Simulation summary

4H-SiC (space group P63mc), N on C's site next to interstitial H, 4H polytype, charge +1, spin 1/2, on the quasi-cubic site of C, about Cs symmetry, nucleus: C with 4 Si at 1.87 to 1.90 Å, 2.32 Å from the atom with the most spin, mean of 2 alike | HSE06 hybrid DFT (remark: this charge is never the stable one) | principal ¹³C hyperfine value (smallest in size): 12.2 MHz | principal ¹³C hyperfine value (middle in size): 12.5 MHz | principal ¹³C hyperfine value (largest in size): 26.7 MHz | core-polarization part of the isotropic ¹³C hyperfine coupling: -4.30 MHz
diamond cubic Si (space group Fd-3m, #227), carbon–gold complex (C_i–Au_Si), charge -2, spin 1/2, about Cs symmetry, nucleus: C with 3 Si at 1.81 to 1.86 Å, part of the defect and with the most spin | HSE06 hybrid DFT | principal ¹³C hyperfine value (smallest in size): 6.83 MHz | principal ¹³C hyperfine value (middle in size): 8.17 MHz | principal ¹³C hyperfine value (largest in size): 141 MHz | core-polarization part of the isotropic ¹³C hyperfine coupling: -53.1 MHz
monoclinic ZrO2 (space group P21/c), interstitial C, charge -1, spin 1/2, about C1 symmetry, nucleus: C with 1 O at 1.40 Å and 3 Zr at 2.19 to 2.47 Å, part of the defect and with the most spin | HSE06 hybrid DFT (remark: this charge is never the stable one) | principal ¹³C hyperfine value (smallest in size): -15.3 MHz | principal ¹³C hyperfine value (middle in size): -22.3 MHz | principal ¹³C hyperfine value (largest in size): 141 MHz | core-polarization part of the isotropic ¹³C hyperfine coupling: -60.5 MHz
alpha-quartz SiO2 (space group P3221), C on O's site next to Ge on Si's site, charge 0, spin 1, about C1 symmetry, nucleus: C with 1 Si at 1.79 Å and 1 Ge at 1.85 Å, part of the defect and with the most spin | HSE06 hybrid DFT | principal ¹³C hyperfine value (smallest in size): 61.1 MHz | principal ¹³C hyperfine value (middle in size): 169 MHz | principal ¹³C hyperfine value (largest in size): 176 MHz | core-polarization part of the isotropic ¹³C hyperfine coupling: -83.0 MHz
diamond (C), substitutional chlorine (ClC), charge +1, spin 1, about C2v symmetry, nucleus: C with 4 C at 1.48 to 1.56 Å, 1.48 Å from the atom with the most spin, mean of 4 alike | HSE06 hybrid DFT | principal ¹³C hyperfine value (smallest in size): -8.37 MHz | principal ¹³C hyperfine value (middle in size): -9.38 MHz | principal ¹³C hyperfine value (largest in size): -10.3 MHz | core-polarization part of the isotropic ¹³C hyperfine coupling: 1.69 MHz